DFT results

| crystal | case | theory | remark | result |
|---|---|---|---|---|
| fluorite CaF2 | Ga interstitial, in the lowest form on its migration path | DFT (r2SCAN) | depends on the cell's size; an unsure charge correction; not checked against measurements | relaxation volume of the defect with charge +3, electron chemical potential at the VBM 31.1 Å3; relaxation volume for q = +3, EF at the CBM 63.3 Å3 |
| low-density amorphous InGaZnO4 (mass density 4.75 g/cm³) containing an F_i defect | at a site where it rests at charge -1 as a fluoride ion, with F bonded to In at 2.10 Å, In at 2.23 Å, Fermi level at the conduction band minimum, against ½F2 | hybrid DFT (HSE06) | a learned potential made the glass; not checked against measurements; one site in one model; includes a lasting rearrangement of the glass | E_f (q = -1) -3.87 eV |
| adsorbate-free Ge(100) with buckled Ge-Ge dimers in a p(2×2) arrangement | surface Ge atom (bonded to 3 Ge, and to N of the adsorbate; 0.6 Å below the adsorbate-free surface's top heavy atom; one of 2 alike) beside intact adsorbed Ti(NMe2)4, coverage 0.78 per nm² | r²SCAN+rVV10 | - | smallest bond length d(Ge–Ge) 2.45 Å; longest Ge–Ge bond length 2.50 Å; Ge–N bond length to the adsorbate 2.01 Å |
| β-Si3N4(0001) with 6.0 NH2 and 6.0 NH per nm² | band of the bend of CH bonded to two C (the 9th highest in wavenumber of 9 such; one mode per cell) at the reacting site after the step N-H* + SiPh(OMe)3 → N-SiPh(OMe)2* + MeOH, 1.5 nm² cell | rev-vdW-DF2 | not checked against measurements; the product may have lower forms | out-of-plane IR intensity per cell 27 km/mol |
| MoF5 adsorbed on the Mo(110) surface precovered with 10.7 × 10^14 CO/cm² | 1.12 nm² cell | r²SCAN+rVV10//rev-vdW-DF2 | the same calculation in rev-vdW-DF2 missed its lab check on clean surfaces | adsorbate binding energy (negative = attractive) -1.80 eV |
| bare Cu(111) slab | surface Cu atom (bonded to 9 Cu, and to N of the adsorbate; 0.2 Å above the adsorbate-free surface's top heavy atom; one of 2 alike) beside intact adsorbed SiMe(NMe2)3, coverage 1.14 per nm² | r²SCAN on r²SCAN+rVV10 geometries | - | Bader atomic charge q(Cu) in the electronic ground state 0.12 e; Bader charge on Cu in the core-hole state, including the charge of the hole 0.61 e |
| F-terminated monoclinic HfO2(001) (7.6 bridging F/nm²) | O atom (bonded to H and C; donating an H bond to O) of intact adsorbed acetic acid, coverage 0.95 per nm² | r²SCAN ΔSCF on r²SCAN+rVV10 geometries | its lab check passed, but had no case like this; one of several forms of this termination; the surface is metastable, as it has a lower form | O 1s binding energy (referenced to the vacuum level of the adsorbate-free surface, calibrated to one measured line) 539.28 eV; O 1s relative binding energy (substrate line set to zero) 2.84 eV; O 1s initial-state shift vs. the substrate line 1.27 eV; final-state (screening) contribution to the O 1s binding energy shift from the substrate line 1.57 eV |
| 4H-SiC | substitutional Ti on the C site, 4H polytype, hexagonal (h) C site, charge +2, Ti relaxed off the site, like an interstitial beside a vacancy | r²SCAN + T-matrix | not checked against measurements; the defect's scattering is probably a little low; a charged defect's resonance can depend on the cell's size | lowest resonant phonon-scattering frequency, sharp or broad, from the scattering phase shifts 5.0 THz |
| the aqueous oxidation of the Si-H bond of SiH(GeH3)2-H (a cluster model of SiGe) by peracetic acid with HF | 3 further explicit waters, etchant at 1 mol/L, its parts already together, one-step oxidation | ωB97M-V/C-PCM//B3LYP-D4 | this method missed its lab check | G(reactant complex) − G(separated reactants) at 25 °C 48.2 kJ/mol; GTS − ΣG(isolated reactants) (25 °C, Si-O and H-O formed, Si-H and O-O cleaved, 4 H transferred) 145.1 kJ/mol; ΔG(separated reactants → product complex) at 25 °C -389.8 kJ/mol |
| surface reaction N2H4(ads) → 2 NH2(ads) on Ru(10-15) with 1.8 preadsorbed acetylacetonate ligands per nm² | 1.69 nm² cell, acac: acetylacetonate | rev-vdW-DF2 | - | nitrogen–nitrogen distance in the transition structure (bond being broken) 1.90 Å; magnitude of the TS imaginary frequency with the slab atoms held fixed 408 cm-1; q_Bader(ads) at the TS -0.04 e; ZPE correction to the forward barrier -0.12 eV |
| amorphous In-Zn oxide (In:Zn = 1:1) | O atom (bonded to 3 In and 1 Zn at 1.95 to 2.21 Å), defect-free, quenched sample 6 | HSE06 on r²SCAN geometries | such values missed their lab check; a learned potential made the glass | ¹⁷O quadrupole coupling constant (C_Q) 1.87 MHz |
| Si0.5Ge0.5(100)-(2×1), with one F on each dimer atom | etch step F2(g) → F (on a further Si and a further Ge) + F (on a further Si), with the surface's Si-Ge parted (the first reaction of F2 near the Si-Ge dimer bond of (*GeF)(*Si)2SiF), near the site: one Ge that starts bonded to F at 1.75, Si at 2.40, Si at 2.47 and Ge at 2.44 Å, 1.22 nm² cell | transition-state theory on r²SCAN+rVV10 | this method missed its lab check on barriers; another bond may react more easily; one random arrangement of the alloy | log₁₀ of the barrier-crossing rate (s⁻¹ per free site) from the gas phase at 250 °C and 1 Torr 4.2; log₁₀ of the barrier-crossing rate (s⁻¹ per free site) from the gas phase at 600 °C and 1 Torr 3.7 |
| initially bare anatase TiO2(001) surface at an adsorbed HBr coverage of 5.5 nm⁻² | reaction HBr(g) → HBr(surface, split or whole), 1.28 nm² cell | RPBE//r²SCAN+rVV10 | not checked against measurements; a rebuilt layer, which a real surface needn't reach; the starting surface has a lower form | average ΔE of reaction over the coverage range from zero to the present coverage -0.72 eV; interval-averaged reaction energy (coverage from 3.1/nm² to the current coverage) -0.03 eV |
| interstitial fluorine in amorphous indium zinc oxide (In:Zn = 1:5) | mean over sites | DD-PBE0 | a learned potential made the glass; not checked against measurements; a lower hop is often missed; one hop doesn't show how mobile it is | lowest single-jump migration energy of F (charge -1) 0.98 eV |
| bare GaAs(110) surface | Si atom (in H2ISi; bonded to 2 H and I, and to As of the surface) of reacted SiH2I2 (split into H2ISi (on As) and I (on Ga)), coverage 0.74 per nm² | r²SCAN on r²SCAN+rVV10 geometries | other products may be lower | Bader atomic charge q(Si) in the electronic ground state 2.10 e; Bader charge on Si in the core-hole state, including the charge of the hole 0.85 e; change in adsorbate Bader electron population from the ground state to the core-hole state (overestimates electron transfer) 0.87 |
| reaction [CH3][N]1[Si]2[N]([CH3])[C]12[CH3]* → cyclo[C(CH3)N(CH3)SiN(CH3)]* on Ni/Si-terminated NiSi(010) (axes b < a < c) | - | harmonic transition-state theory on optB88-vdW//rev-vdW-DF2 | the same calculation in rev-vdW-DF2 missed its lab check on barriers; further bonds break past the saddle | log10(kf/s⁻¹) at 200 °C 9.0; log10(kf/s⁻¹) at 300 °C 9.3; log10(kf/s⁻¹) at 400 °C 9.4; log10 of the reverse rate coefficient in s⁻¹ at 300 °C 13.1 |